Relaxed structures from a DFT study of the recoil ejection of N from the surface of initially bare cubic TaN(100), then modified (added O: 5.2 per nm²)

They can include metastable forms, forms that only their symmetry keeps from distorting, and reference structures, such as a clean host or a free molecule. Many lattices were held, and may come from another functional. Learned potentials proposed many of the starting structures, and made any amorphous part.

A slab (32 N, 4 O and 32 Ta atoms, net moment 2.8 μB), relaxed in r2SCAN with the first 32 atoms held:
68
Lattice="8.7743 0 0 0 8.7743 0 0 0 22.7" pbc="T T F"
N 0 0 2
Ta 2.194 0 2
N 4.387 0 2
Ta 6.581 0 2
Ta 0 2.194 2
N 2.194 2.194 2
Ta 4.387 2.194 2
N 6.581 2.194 2
N 0 4.387 2
Ta 2.194 4.387 2
N 4.387 4.387 2
Ta 6.581 4.387 2
Ta 0 6.581 2
N 2.194 6.581 2
Ta 4.387 6.581 2
N 6.581 6.581 2
Ta 0 0 4.194
N 2.194 0 4.194
Ta 4.387 0 4.194
N 6.581 0 4.194
N 0 2.194 4.194
Ta 2.194 2.194 4.194
N 4.387 2.194 4.194
Ta 6.581 2.194 4.194
Ta 0 4.387 4.194
N 2.194 4.387 4.194
Ta 4.387 4.387 4.194
N 6.581 4.387 4.194
N 0 6.581 4.194
Ta 2.194 6.581 4.194
N 4.387 6.581 4.194
Ta 6.581 6.581 4.194
N 6.438 2.054 6.344
N 4.501 4.427 6.329
N 0.144 4.534 6.344
N 6.545 6.471 6.328
Ta 2.142 0.054 6.418
N 2.216 6.585 6.428
N 4.386 8.756 6.428
N 0.035 0.131 6.487
N 2.067 2.162 6.487
Ta 4.203 2.3 6.461
Ta 8.71 2.263 6.453
Ta 2.347 4.286 6.545
Ta 6.63 4.342 6.473
Ta 8.672 6.769 6.462
Ta 6.686 8.624 6.545
Ta 4.455 6.517 6.693
Ta 6.548 2.353 8.357
Ta 8.62 4.425 8.358
N 2.249 8.723 8.522
N 4.466 1.989 8.564
N 0.21 6.507 8.564
Ta 2.465 6.482 8.594
Ta 4.491 8.508 8.594
N 6.547 0.274 8.671
N 8.67 2.303 8.671
N 1.925 4.426 8.67
N 6.529 4.445 8.715
Ta 3.398 3.376 9.43
Ta 7.598 7.575 9.43
Ta 1.107 1.091 9.588
Ta 5.232 5.74 9.879
N 3.841 7.132 9.96
O 2.241 2.261 10.54
O 8.713 8.732 10.539
O 4.462 4.207 10.766
O 6.765 6.513 10.766
